DFT results

Calculations on In₂GaAlN₄ (P1) (ordering with P1 symmetry, 67% of pairs unlike) with PBEsol+D3(BJ) (remark: doubtful: it includes the strain energy of another functional's geometry) yield a formation enthalpy of -0.6 eV atom⁻¹.